Q: What does r2SCAN meta-GGA give for La6PdGe2 (#189)?
A: The number of electrons in occupied 5d states per La atom is 2.2, the DOS-weighted average of E − EF over occupied La 5d states is -1.48 eV, the number of electrons in occupied 4f states per La atom is 0.1, the DOS-weighted average of E − EF over occupied La 4f states is -1.24 eV, the number of electrons in occupied 4d states per Pd atom is 9.1 and the DOS-weighted average of E − EF over occupied Pd 4d states is -3.49 eV.

Q: What does r2SCAN meta-GGA give for KCuHF6 (#1)?
A: The number of electrons in occupied 2p states per F atom is 5.5 and the band center ε_2p − E_VBM of occupied F states is -1.77 eV.

Q: What does r²SCAN+rVV10 give for Tl3Ac2PuS6 (#12)?
A: The number of electrons in occupied 6s states per Tl atom is 1.9, the band center ε_6s − E_VBM of occupied Tl states is -4.73 eV, the number of electrons in occupied 6p states per Tl atom is 0.9, the number of electrons in occupied 6d states per Ac atom is 1.7, the number of electrons in occupied 5f states per Ac atom is 0.4 and the band center ε_5f − E_VBM of occupied Ac states is -2.88 eV.

Task: estimate the r2SCAN meta-GGA result for Sr3Ti2O5F4 (#139).
Answer: number of electrons in occupied 3d states per Ti atom 2.0, band center ε_3d − E_VBM of occupied Ti states -3.82 eV, number of electrons in occupied 2p states per O atom 5.0, band center ε_2p − E_VBM of occupied O states -2.57 eV, number of electrons in occupied 2p states per F atom 5.7 and band center ε_2p − E_VBM of occupied F states -3.81 eV

Task: estimate the r2SCAN meta-GGA result for La2NiPaS5 (Cmc21).
Answer: number of electrons in occupied 5d states per La atom 1.8, number of electrons in occupied 4f states per La atom 0.2, DOS-weighted average of E − EF over occupied La 4f states -2.65 eV, number of electrons in occupied 3d states per Ni atom 8.8, DOS-weighted average of E − EF over occupied Ni 3d states -1.52 eV and number of electrons in occupied 6d states per Pa atom 2.8

Task: estimate the r²SCAN+rVV10 result for Mg2Cd2TeSe3 (C2).
Answer: number of electrons in occupied 4p states per Se atom 5.3 and band center ε_4p − E_VBM of occupied Se states -1.87 eV

Q: What does r2SCAN meta-GGA give for SbP2O7 (P21/c)?
A: The number of electrons in occupied 2p states per O atom is 4.8 and the band center ε_2p − E_VBM of occupied O states is -5.18 eV.

Q: What does r2SCAN meta-GGA give for MgAg4Ga (#123)?
A: The number of electrons in occupied 4d states per Ag atom is 9.8, the DOS-weighted average of E − EF over occupied Ag 4d states is -5.10 eV, the number of electrons in occupied 4s states per Ga atom is 1.4, the DOS-weighted average of E − EF over occupied Ga 4s states is -6.23 eV, the number of electrons in occupied 4p states per Ga atom is 2.4 and the DOS-weighted average of E − EF over occupied Ga 4p states is -3.67 eV.

Task: estimate the r²SCAN+rVV10 result for C32H37BrO5 (#1).
Answer: number of electrons in occupied 4p states per Br atom 5.0 and band center ε_4p − E_VBM of occupied Br states -2.80 eV

Task: estimate the r²SCAN+U+rVV10 result for C10H22MnN4O16P4 (#2).
Answer: number of electrons in occupied 2p states per C atom 2.7, band center ε_2p − E_VBM of occupied C states -6.21 eV, number of electrons in occupied 3p states per P atom 1.3, band center ε_3p − E_VBM of occupied P states -6.59 eV, number of electrons in occupied 2p states per O atom 5.0 and band center ε_2p − E_VBM of occupied O states -4.47 eV

Q: What does r2SCAN meta-GGA give for Ca2Ni3Sn2 (#51)?
A: The number of electrons in occupied 3d states per Ni atom is 9.0, the DOS-weighted average of E − EF over occupied Ni 3d states is -1.63 eV, the number of electrons in occupied 5s states per Sn atom is 1.6, the DOS-weighted average of E − EF over occupied Sn 5s states is -7.85 eV, the number of electrons in occupied 5p states per Sn atom is 3.6 and the DOS-weighted average of E − EF over occupied Sn 5p states is -2.71 eV.

Task: estimate the r2SCAN meta-GGA result for BaIrGe3 (I4mm).
Answer: number of electrons in occupied 4p states per Ge atom 2.8 and DOS-weighted average of E − EF over occupied Ge 4p states -3.09 eV

Task: estimate the r2SCAN meta-GGA result for SrMg2Ga (#129).
Answer: number of electrons in occupied 4s states per Ga atom 1.7, DOS-weighted average of E − EF over occupied Ga 4s states -5.99 eV, number of electrons in occupied 4p states per Ga atom 3.6 and DOS-weighted average of E − EF over occupied Ga 4p states -1.52 eV

Task: estimate the r2SCAN meta-GGA result for Ag2Ga10Sn (#69).
Answer: number of electrons in occupied 4d states per Ag atom 9.7, DOS-weighted average of E − EF over occupied Ag 4d states -5.42 eV, number of electrons in occupied 4s states per Ga atom 1.2, DOS-weighted average of E − EF over occupied Ga 4s states -5.54 eV, number of electrons in occupied 4p states per Ga atom 1.9 and DOS-weighted average of E − EF over occupied Ga 4p states -4.16 eV

Q: What does r2SCAN meta-GGA give for Hf6MnSn2 (P-62m)?
A: The number of electrons in occupied 5p states per Sn atom is 3.1 and the DOS-weighted average of E − EF over occupied Sn 5p states is -2.85 eV.

Task: estimate the r2SCAN meta-GGA result for Li3PrSe3 (#148).
Answer: number of electrons in occupied 5d states per Pr atom 1.8, number of electrons in occupied 4p states per Se atom 5.0 and band center ε_4p − E_VBM of occupied Se states -1.39 eV

Task: estimate the r²SCAN+rVV10 result for Hg2SeBrCl (C2/m).
Answer: number of electrons in occupied 5d states per Hg atom 9.9, band center ε_5d − E_VBM of occupied Hg states -5.98 eV, number of electrons in occupied 4p states per Se atom 4.7, band center ε_4p − E_VBM of occupied Se states -1.97 eV, number of electrons in occupied 4p states per Br atom 5.6 and band center ε_4p − E_VBM of occupied Br states -1.71 eV

Task: estimate the r2SCAN meta-GGA result for In7Ga3Sn2 (#10).
Answer: number of electrons in occupied 4p states per Ga atom 2.1, DOS-weighted average of E − EF over occupied Ga 4p states -3.57 eV, number of electrons in occupied 5s states per Sn atom 1.4, DOS-weighted average of E − EF over occupied Sn 5s states -6.82 eV, number of electrons in occupied 5p states per Sn atom 2.4 and DOS-weighted average of E − EF over occupied Sn 5p states -3.14 eV

Task: estimate the r²SCAN+rVV10 result for BaPtSb (#194).
Answer: number of electrons in occupied 5p states per Ba atom 6.0, DOS-weighted average of E − EF over occupied Ba 5p states -13.24 eV, number of electrons in occupied 5d states per Pt atom 9.3, DOS-weighted average of E − EF over occupied Pt 5d states -2.71 eV, number of electrons in occupied 5s states per Sb atom 1.7 and DOS-weighted average of E − EF over occupied Sb 5s states -9.31 eV

Q: What does r2SCAN meta-GGA give for BaAlH4I (#12)?
A: The number of electrons in occupied 5p states per Ba atom is 6.0, the band center ε_5p − E_VBM of occupied Ba states is -11.97 eV, the number of electrons in occupied 3p states per Al atom is 1.8, the band center ε_3p − E_VBM of occupied Al states is -2.10 eV, the number of electrons in occupied 1s states per H atom is 1.3 and the band center ε_1s − E_VBM of occupied H states is -2.36 eV.

Task: estimate the r²SCAN+U+rVV10 result for RbMnSn2I8 (P-1).
Answer: number of electrons in occupied 4p states per Rb atom 6.0, band center ε_4p − E_VBM of occupied Rb states -10.52 eV, number of electrons in occupied 3d states per Mn atom 5.3, band center ε_3d − E_VBM of occupied Mn states -4.14 eV, number of electrons in occupied 5s states per Sn atom 1.9 and band center ε_5s − E_VBM of occupied Sn states -5.58 eV

Q: What does r2SCAN meta-GGA give for Co5PdPt6 (#65)?
A: The number of electrons in occupied 3d states per Co atom is 7.6, the DOS-weighted average of E − EF over occupied Co 3d states is -2.86 eV, the number of electrons in occupied 4d states per Pd atom is 9.3, the DOS-weighted average of E − EF over occupied Pd 4d states is -3.21 eV, the number of electrons in occupied 5d states per Pt atom is 9.0 and the DOS-weighted average of E − EF over occupied Pt 5d states is -3.66 eV.

Task: estimate the r2SCAN meta-GGA result for Zr2Ni2InSb (#6).
Answer: number of electrons in occupied 5p states per In atom 2.6, band center ε_5p − E_VBM of occupied In states -1.88 eV, number of electrons in occupied 5s states per Sb atom 1.5, band center ε_5s − E_VBM of occupied Sb states -10.36 eV, number of electrons in occupied 5p states per Sb atom 3.7 and band center ε_5p − E_VBM of occupied Sb states -3.70 eV

Q: What does r²SCAN+rVV10 give for Na2CaCuBr5 (#36)?
A: The number of electrons in occupied 3d states per Cu atom is 9.9, the band center ε_3d − E_VBM of occupied Cu states is -0.87 eV, the number of electrons in occupied 4p states per Br atom is 5.7 and the band center ε_4p − E_VBM of occupied Br states is -3.40 eV.

Q: What does r²SCAN+rVV10 give for PdV2Te6 (#12)?
A: The number of electrons in occupied 5p states per Te atom is 4.2 and the DOS-weighted average of E − EF over occupied Te 5p states is -3.16 eV.

Task: estimate the r2SCAN meta-GGA result for Hf2Fe2Ge2C (#12).
Answer: number of electrons in occupied 4p states per Ge atom 3.1, DOS-weighted average of E − EF over occupied Ge 4p states -4.22 eV, number of electrons in occupied 2p states per C atom 3.4 and DOS-weighted average of E − EF over occupied C 2p states -4.61 eV

Task: estimate the r2SCAN meta-GGA result for LaPd3Al2 (Cmcm).
Answer: number of electrons in occupied 3p states per Al atom 2.2 and DOS-weighted average of E − EF over occupied Al 3p states -3.24 eV

Q: What does r2SCAN meta-GGA give for RbKZnH4 (Cmcm)?
A: The number of electrons in occupied 4p states per Rb atom is 6.0, the band center ε_4p − E_VBM of occupied Rb states is -10.24 eV, the number of electrons in occupied 3p states per K atom is 6.0, the band center ε_3p − E_VBM of occupied K states is -13.15 eV, the number of electrons in occupied 3d states per Zn atom is 10 and the band center ε_3d − E_VBM of occupied Zn states is -5.12 eV.

Q: What does r2SCAN meta-GGA give for Ti4Sb2N (Pbam)?
A: The number of electrons in occupied 3d states per Ti atom is 3.0, the DOS-weighted average of E − EF over occupied Ti 3d states is -1.97 eV, the number of electrons in occupied 5s states per Sb atom is 1.5, the DOS-weighted average of E − EF over occupied Sb 5s states is -10.36 eV, the number of electrons in occupied 5p states per Sb atom is 3.7 and the DOS-weighted average of E − EF over occupied Sb 5p states is -3.76 eV.

Q: What does r²SCAN+rVV10 give for Ba3CaS4 (#123)?
A: The number of electrons in occupied 5p states per Ba atom is 6.0, the band center ε_5p − E_VBM of occupied Ba states is -11.46 eV, the number of electrons in occupied 3p states per S atom is 5.5 and the band center ε_3p − E_VBM of occupied S states is -0.93 eV.

Task: estimate the r²SCAN+rVV10 result for C13H10N2O8 (#2).
Answer: number of electrons in occupied 2p states per C atom 2.5, band center ε_2p − E_VBM of occupied C states -4.95 eV, number of electrons in occupied 1s states per H atom 0.6, band center ε_1s − E_VBM of occupied H states -6.83 eV, number of electrons in occupied 2p states per O atom 4.7 and band center ε_2p − E_VBM of occupied O states -3.31 eV

Task: estimate the r²SCAN+U result for CuMg2Nb2O8 (#15).
Answer: number of electrons in occupied 3d states per Cu atom 9.1, band center ε_3d − E_VBM of occupied Cu states -3.23 eV, number of electrons in occupied 4d states per Nb atom 2.5, band center ε_4d − E_VBM of occupied Nb states -3.73 eV, number of electrons in occupied 2p states per O atom 5.0 and band center ε_2p − E_VBM of occupied O states -2.41 eV